[r²SCAN] Zr2Co3Sn2 in R3m: volume = 16.9 Å³/atom
[r2SCAN+rVV10] Ag2SnTe3 in Imm2, (010)-oriented surface: work function = 4.82 eV
[r²SCAN] Fe2Al2N in P-4m2, elements: metals: energy of the cheapest swap of two unlike atoms = 1.20 eV
[r²SCAN] TlHfO(AsO4) in P41, (101)-oriented surface: surface energy = 0.82 J/m2